First-principles data

Within r2SCAN molecular dynamics, the recoil ejection of SiF from the surface of F-substituted Si(100)-(2×1):OH,H (3.4 F/nm² replacing OH, originally one OH and one H per dimer with every OH on the same side of the row) (kick along the outward normal to the group SiF as a whole, which has 3 Si-Si bonds to the surface and whose Si lies 1.51 Å below the highest atom, 1.18 nm² cell at 0 K, one trajectory after a recoil of 8.666 eV) is found to have a potential energy change at 100.3 fs of 6.65 eV, a potential energy change at 125.8 fs of 6.83 eV and a potential energy change at 155.8 fs of 6.89 eV.
One impact of a neutral 25 eV Ne atom on β-Si$_{3}$N$_{4}$(0001) (clean, reconstructed surface) (incident along the normal, on a line that passes 1.78 Å from N 0.8 Å below the top and 0.46 Å from Si 1.9 Å below the top, slab at 0 K, depths below the host's highest atom, negative above it) was studied in r2SCAN molecular dynamics (remark: one trajectory, not a mean), where its potential energy change at 0.8 fs equals -0.01 eV, its potential energy change at 5 fs equals 0.20 eV, its potential energy change at 9.3 fs equals 1.42 eV, its potential energy change at 13.6 fs equals 5.41 eV, its potential energy change at 18.3 fs equals 15.20 eV and its potential energy change at 20.5 fs equals 14.14 eV.
Within r2SCAN molecular dynamics, one impact of a neutral 50 eV Xe atom on bare monoclinic HfO2(-111) (incident along the normal, aimed at a point 0.1 Å from the highest Hf atom, on a line that passes 1.69 Å from O at the top and 0.10 Å from Hf 0.9 Å below the top, slab at 0 K, depths below the host's highest atom, negative above it) (remark: one trajectory, not a mean) is found to have a potential energy change at 45.4 fs of 25.13 eV, a potential energy change at 81.2 fs of 18.98 eV, a potential energy change at 110.9 fs of 28.08 eV, a potential energy change at 139.2 fs of 32.05 eV, a potential energy change at 167.8 fs of 32.90 eV and a potential energy change at 209.6 fs of 29.27 eV.